Relaxed structures from a DFT study of the reaction C8H20NSi* + H2 → SiMe2(nBu)(NMe2) + H* at a full inhibitor layer of butyl(dimethylamino)dimethylsilane (bound by SiMe2(nBu)(NMe2) → SiC8H20N* + ½ H2; 2.0 per nm²) on bare Mo(110)

They can include metastable forms and reference structures, such as a clean host or a free molecule. Learned potentials proposed many of the starting structures, and made any amorphous part.

A slab (C16H41Mo88N2Si2), relaxed in r2SCAN+rVV10 with the first 44 atoms held:
149
Lattice="12.9631 0 0 -6.1003 11.8623 0 0 0 30" pbc="T T F"
Mo 6.482 0 6
Mo 9.15 0.539 6
Mo 11.819 1.078 6
Mo 1.525 1.618 6
Mo 4.194 2.157 6
Mo 6.863 2.696 6
Mo 9.532 3.235 6
Mo -0.762 3.774 6
Mo 1.906 4.314 6
Mo 4.575 4.853 6
Mo 7.244 5.392 6
Mo -3.05 5.931 6
Mo -0.381 6.47 6
Mo 2.288 7.01 6
Mo 4.957 7.549 6
Mo 7.625 8.088 6
Mo -2.669 8.627 6
Mo 0 9.166 6
Mo 2.669 9.706 6
Mo 5.338 10.245 6
Mo -4.957 10.784 6
Mo -2.288 11.323 6
Mo 0 0 8.223
Mo 2.669 0.539 8.223
Mo 5.338 1.078 8.223
Mo 8.007 1.618 8.223
Mo 10.676 2.157 8.223
Mo 0.381 2.696 8.223
Mo 3.05 3.235 8.223
Mo 5.719 3.774 8.223
Mo 8.388 4.314 8.223
Mo -1.906 4.853 8.223
Mo 0.763 5.392 8.223
Mo 3.431 5.931 8.223
Mo 6.1 6.47 8.223
Mo 8.769 7.01 8.223
Mo -1.525 7.549 8.223
Mo 1.144 8.088 8.223
Mo 3.813 8.627 8.223
Mo 6.482 9.166 8.223
Mo -3.813 9.706 8.223
Mo -1.144 10.245 8.223
Mo 1.525 10.784 8.223
Mo 4.194 11.323 8.223
Mo 1.529 1.618 10.447
Mo 9.542 3.213 10.435
Mo 1.905 4.325 10.443
Mo 4.936 7.561 10.432
Mo 6.478 0 10.46
Mo 9.163 0.547 10.47
Mo 11.832 1.076 10.469
Mo 4.208 2.17 10.469
Mo 6.873 2.692 10.456
Mo -0.785 3.78 10.451
Mo 4.584 4.868 10.46
Mo 7.228 5.382 10.463
Mo 9.903 5.926 10.478
Mo -0.382 6.477 10.46
Mo 2.289 7.018 10.455
Mo 7.615 8.072 10.472
Mo -2.679 8.62 10.47
Mo 0.002 9.17 10.46
Mo 2.658 9.712 10.458
Mo 5.347 10.242 10.456
Mo -4.954 10.782 10.469
Mo -2.281 11.327 10.462
Mo 0.458 2.698 12.547
Mo 12.941 0.002 12.642
Mo 5.354 1.103 12.58
Mo 8.019 1.616 12.593
Mo 3.088 3.289 12.566
Mo 8.336 4.302 12.565
Mo -1.883 4.852 12.581
Mo 0.784 5.407 12.576
Mo 3.442 5.969 12.588
Mo 6.133 6.434 12.639
Mo -1.536 7.547 12.599
Mo 1.132 8.102 12.604
Mo 3.828 8.624 12.581
Mo 6.491 9.167 12.609
Mo -3.839 9.668 12.607
Mo -1.146 10.251 12.62
Mo 1.519 10.783 12.597
Mo 4.209 11.312 12.586
Mo 2.656 0.553 12.666
Mo 10.678 2.12 12.701
Mo 8.773 7.034 12.664
Mo 5.657 3.747 12.755
H -2.757 10.859 13.709
C 7.61 5.785 14.346
C 0.759 1.217 14.397
H 0.951 2.353 14.463
H 8.306 4.864 14.47
H 8.25 6.574 14.825
H 1.703 0.858 14.868
H 10.503 4.322 14.957
N 11.001 2.267 15.086
H 3.42 3.171 15.081
N 5.436 3.809 15.135
H -0.713 3.997 15.103
H 3.623 4.937 15.207
H 5.201 1.719 15.284
H 6.794 9.883 15.282
H 6.873 2.264 15.426
H 8.958 2.595 15.399
C -1.702 3.681 15.442
H 9.422 0.893 15.474
C 4.021 3.978 15.534
H 4.739 11.079 15.493
H 4.718 7.06 15.638
Si 12.353 1.177 15.674
C 9.728 1.901 15.747
C 5.849 2.501 15.701
Si 6.44 5.233 15.704
C 5.536 11.384 16.184
H -4.101 8.787 16.252
C 6.536 10.23 16.297
C 5.365 6.59 16.38
H -1.784 3.849 16.523
H -4.55 11.274 16.479
H 3.904 3.893 16.625
H 9.311 5.65 16.659
H 9.808 1.985 16.842
H 5.742 2.489 16.794
H 6.044 7.361 16.754
H 6.034 9.388 16.783
H 7.879 3.607 16.937
H 0.508 2.977 17.019
C -5.128 10.528 17.035
C 7.482 4.603 17.149
C 0.05 2.008 17.231
H 4.761 6.245 17.223
C -4.281 9.278 17.214
H 5.052 11.549 17.157
C 8.647 5.521 17.523
H 0.814 1.376 17.686
H -3.309 9.501 17.658
H 8.28 6.523 17.76
H 8.172 8.567 17.868
H -0.731 2.164 17.982
H 6.82 4.477 18.017
H -5.348 10.968 18.014
H -1.619 5.935 18.105
H 9.799 3.984 18.488
C 9.475 5.01 18.698
C -2.278 5.891 18.976
H -2.585 6.916 19.2
H 8.839 4.948 19.588
H -1.694 5.524 19.821
